Computed values

At the DFT-r2SCAN level, the (0001) surface of aluminum molybdenum nitride (Al3Mo8N16) in P6_3/mmc shows a work function of 7.13 eV.
At the DFT-r2SCAN level, Mg10Al6B in P-3m1 shows a theoretical band gap of 0.00 eV.
According to r²SCANh, thallium magnesium beryllium sulfide (Tl2Mg15Be15S32) in P-4 has a theoretical band gap with spin-orbit coupling of 1.26 eV, a density of 2.68 g/cm³ and an energy above competing phases of 99 meV/atom.
According to HSEsol, Ca2Bi3SbO12 in P312 has a volume of 14.0 Å³ per atom.
At the DFT-r2SCAN level, NiBe3 intermetallic in Fm-3m shows a shear modulus of 88 GPa and a Young's modulus of 222 GPa.
At the r²SCAN+rVV10 level, the (01-15) surface of ordered Mg0.5Hg0.5Te in R-3m (remark: perhaps lowered by a distortion) shows a surface energy of 0.26 J/m².
At the DFT-r2SCAN level, the (110) surface of Ba10CuB5N12 in I-42m (remark: may be polar) shows a surface energy of 0.67 J/m².
According to r²SCAN+rVV10, rubidium yttrium telluride (RbYTe2) in R-3m has a net magnetic moment of 0.00 μB per atom.
At the DFT-PBEsol level, Ba3GaTe4Br in I4/mcm shows a bulk modulus of 32 GPa.
According to DFT-r2SCAN, NaHf4B6Bi2 in P-3m1 has a theoretical band gap of 0.00 eV.
According to DFT-HSE06, MgBe2(PO4)2 in R3 has a theoretical least direct gap of 7.53 eV.
At the DFT-r2SCAN level, calcium lanthanum thorium antimonide (Ca3La2Th4Sb9) in Immm shows a net magnetic moment of 0.00 μB per atom.
According to DFT-PBEsol, Li2Co2Ga3 intermetallic in I4/mmm has a volume of 13.0 Å³ per atom.
According to DFT-r2SCAN, CaNiBN in P4/nmm has a formation energy of -0.98 eV per atom.
According to DFT-r2SCAN, the (100) surface of Sc3ReC4 in Immm has a surface energy of 2.37 J/m².
According to DFT-r2SCAN, hafnium zirconium germanide (HfZr4Ge3) in I4/mcm has a theoretical band gap of 0.00 eV.
According to HSE06 with spin-orbit coupling, mercury beryllium telluride (HgBe2Te3) in Cmc2_1 has an excess of the least direct gap over the band gap by HSE06 with spin-orbit coupling of 0.22 eV and a narrowing of HSE06's band gap by spin-orbit coupling of 0.32 eV.
According to revTPSS, W4Al in I4/m has a net magnetic moment of 0.00 μB per atom.
At the DFT-r2SCAN level, the (10-12) surface of protactinium copper silicide (PaCuSi) in P6_3/mmc shows a work function of 3.70 eV.
At the DFT-r2SCAN level, the (10-14) surface of strontium tin arsenide (SrSnAs2) in R-3m shows a surface energy of 0.37 J/m².
At the the study of adsorption in HSE06+D4 (starting from r²SCAN's structures) level, the (100) surface of Cu2ZnSiSe2S2 in C2 (slab: large) shows an adsorption energy of CO by HSE06+D4 of -0.69 eV.
At the DFT-r2SCAN level, the (100) surface of ZrZn4 intermetallic in Fm-3m shows a work function of 4.00 eV.
At the DFT-r2SCAN level, Ta4PbC2PS2 in P-6m2 shows a density of 10.67 g/cm³, an energy above competing phases of 9 meV/atom, a cohesive energy of 6.79 eV/atom and a states at Fermi level of 0.27 per eV per atom.
According to r²SCAN+rVV10, against HSE06's band edges, As incorporated on the Se sublattice in PdSe2O5 in C2/c has a defect's deepest level, from the nearer band edge of 0.88 eV and a dopant acceptor level above the valence-band top of 0.88 eV.
At the the study of a defect (r²SCAN+rVV10, against HSE06's band edges) level, N on O's site in Hf3Sn2O8 in Pc shows a defect's formation energy in mid-gap, under the growth that favours it of 2.02 eV.
At the DFT-r2SCAN level, rubidium carbide (Rb2C9) in P6/mmm shows a net magnetic moment of 0.00 μB per atom.
According to DFT-r2SCAN, A15 Ta3Pt has a volume of 17.2 Å³ per atom.
According to DFT-HSE06, Sr4SiP4 in P-43n has a theoretical least direct gap of 2.00 eV and a theoretical band gap with spin-orbit coupling of 1.98 eV.
At the r²SCAN+rVV10 level, CdIn6SnTe8Se4 in P1 shows a net magnetic moment of 0.00 μB per atom.
According to r²SCAN+rVV10, ordered In0.5Al0.5S in P6_3mc has a bulk modulus of 35 GPa.
At the DFT-r2SCAN level, Li2In intermetallic in P6/mmm shows a density of 3.87 g/cm³, an energy above competing phases of 25 meV/atom, a cohesive energy of 2.18 eV/atom and a states at Fermi level of 0.27 per eV per atom.
At the r²SCAN+rVV10 level, ordered Ba0.25Ca1.75N in P2_1/m shows a surface energy of the lowest termination of the easiest face of 0.44 J/m² and a work function of the lowest termination of the easiest face of 2.27 eV.